At the DFT-r2SCAN level, HfZr2Rh6Ga3 (space group Immm) shows a mean distance from Zr to its 12 nearest neighbours of 2.819 Å.